DFT results

Q: What does r²SCAN give for interstitial B at the Σ5 (310)[001] symmetric tilt grain boundary in bcc Mo (coverage of 1 B per 0.31 nm² of grain boundary, loaded in tension perpendicular to the boundary at 0 K without Poisson contraction, 52-site bicrystal supercell with a smallest lateral dimension of 5.2 Å and boundaries separated by 13 Å, strain referenced to the pristine bicrystal's length) (remark: not fully relaxed)?
A: The radius of the largest void, to the nearest nucleus (at 18% strain) is 3.2 Å and the largest lateral slip between neighbouring atoms (at 18% strain) is 1.9 Å.